PBEsol gives Ba1 H2 V2 (space group No. 164) an average DOS within approximately ±0.2 eV of the Fermi level of 0.974 states/eV per atom.